Crystal  Symmetry  Case  Functional  Result
Al2PAs  R3m  +2.25% biaxial strain in the (0001) plane  SCAN  computed smallest direct gap 2.298 eV
rhombohedral In2Al3N5  R3m  -  DD-RSH-CAM  computed smallest direct gap 2.511 eV
orthorhombic Rb2PdOSe  Imm2  under +3.6% shear between [010] and [001]  RS-DDH  computed smallest direct gap 3.204 eV
rhombohedral RbScTe2  R-3m  uniaxial ε_[1-100] = +1%, ε_⊥ = 0  PBEsol  computed smallest direct gap 1.249 eV
orthorhombic NaYSeTe  I212121  +1.6% (001) biaxial strain  r2SCAN+D3(BJ)-ATM  computed smallest direct gap 2.627 eV
rhombohedral Al7PAs4Sb2  R3m  lattice fixed to that of Ga7PAs4Sb2  HSE06  computed smallest direct gap 1.512 eV
orthorhombic Au2InGaO4  Pmma  -  HSE06  computed smallest direct gap 1.027 eV
tetragonal LiTaN2  I-42d  -  HSE06  computed smallest direct gap 3.513 eV; hole mass (harmonic mean over directions) 1.506 m_e; shear modulus (Hill average) 46.62 GPa; Young's modulus (Hill average) 117.2 GPa; elastic constant C11 113.5 GPa; elastic constant C12 40.05 GPa
InPS3Se  P1  +3% uniaxial strain along [001]  evGW@r2SCAN  computed smallest direct gap 4.056 eV
orthorhombic Cs2TeS2  Cmc21  -  HISS  computed smallest direct gap 2.545 eV; hole mass (harmonic mean over directions) 3.812 m_e; shear modulus (Hill average) 7.97 GPa; Young's modulus (Hill average) 20.18 GPa; Poisson's ratio (Hill average) 0.266; longitudinal speed of sound in a polycrystal 2.468 km/s
GaAlN2  C2/m  -  PBEsol  computed smallest direct gap 2.203 eV
monoclinic Pb3S2BrCl  Cm  -  DD-RSH-CAM+SOC  computed smallest direct gap 1.720 eV